Simulation summary

[r2SCAN meta-GGA] Cd2Ge3O8 in C2/m: E_f = -1.69 eV/atom
[PBEsol+DMFT at 600 K with a fixed double counting] MnCu2P2 in P-4m2, double counting: fixed, kelvin: 600: smaller of the magnetic-ion shares of the valence and conduction band edge states in DMFT, taken as 0 when no gap exists or a wide band sets it = 0.0 %
[r2SCAN+rVV10] Sn2Te5ThTl2 in C2/m: minimum optical phonon frequency at q = 0 = 26 cm-1, highest phonon frequency = 150 cm-1
[rev-vdW-DF2] LiBiTe2 in P-3m1: mass density = 6.68 g/cm³
[r2SCAN meta-GGA] Si(OH)F3 (trifluorosilanol) in C222_1: net spin moment = 0.00 μB per atom
[DFT (PBEsol)] CLa5Pb3 in P6_3/mcm: V/N = 29.7 Å³ per atom
[r2SCAN meta-GGA] As2Na4Sr in R-3m: optical dielectric constant = 7.33
[r2SCAN meta-GGA] Ga2Ti in Cmmm: minimum plasma energy ħω_p over all directions = 3.14 eV, free-carrier plasma frequency along the direction where it is highest = 4.07 eV, r.m.s. velocity on the Fermi surface = 4.88 10⁵ m/s, ρλ product = 17.7 10⁻¹⁶ Ω m², ρ × λ (best axis) = 14.2 10⁻¹⁶ Ω m², resistivity scaling figure of merit ρ0 × λ (worst axis) = 25.6 10⁻¹⁶ Ω m²
[DFT (PBEsol)] Rh7Ti in Fm-3m: net spin moment = 0.00 μB per atom
[r2SCAN+rVV10] MgSe8Si3Tl2 in C2/c: mass density = 5.01 g/cm³, formation energy with respect to competing phases = 21 meV atom⁻¹, cohesive energy = 3.70 eV/atom
[r2SCAN meta-GGA] Na2SiN2 in Pbcn: V/N = 12.4 Å³ per atom
[G0W0@r2SCAN] Hg2GeS4 in I-4, start: r²SCAN: lowest direct QP gap from one-shot GW starting from r2SCAN = 2.13 eV, energy difference between the lowest direct and fundamental quasiparticle gaps (G₀W₀, r²SCAN starting point) = 0.00 eV